Computed values

[HSE06] MnPdO4 (space group C2/m): theoretical Eg = 2.8 eV
[r2SCAN+U] KV2O4(SeO3) (space group Pnma): theoretical Eg = 2.0 eV